crystal; symmetry; functional; result
CeAg2CuCl8; P-1, #2; r2SCAN+U+rVV10; cell volume per atom 24.1 A^3/atom
Zn3Cr4PaO12; Im-3, #204; r2SCAN+U; "average volume of zinc atoms by Bader partitioning 9.7 Å^3; average volume of chromium atoms by Bader partitioning 7.1 Å^3; average volume of protactinium atoms by Bader partitioning 14.5 Å^3; average volume of oxygen atoms by Bader partitioning 10.7 Å^3"